Simulation summary

monoclinic hafnium dioxide in P2$_1$/c, Sn$_\text{Hf}$–Ca$_\text{Hf}$ pair, charge -1, spin 1/2, about C1 symmetry, nucleus: O with 1 Sn at 2.00 Å, 1 Hf at 2.09 Å, 1 O at 2.16 Å and 1 Ca at 2.44 Å, with the most spin by DD-PBE0 on HSE06 geometries (remark: this charge is never the stable one; the sign means little, as η is near 1) => quadrupolar coupling constant χ of oxygen-17 7.48 MHz